Simulation summary

Within rev-vdW-DF2, atomic Ru adsorbed on Ru(10-11) is found to have a minimum Ru(ads)-Ru(surf) bond distance of 2.46 Å.